First-principles data

* La6Sb3Se2S (space group C2/m), uniaxially strained by -1.5% along [010]: PBEsol volume 29.8 Å³ per atom
* Cd3HgS2Se2 (space group R3m), under biaxial strain of +1% in the (10-10) plane: PBEsol (remark: without LO-TO splitting) highest zone-center phonon frequency 279 cm⁻¹
* SnHg3ZnTe5 (space group R3m): LDA volume 34.3 Å³ per atom
* BaVN2 (space group P4/nmm): PBEsol calculated band gap 0.00 eV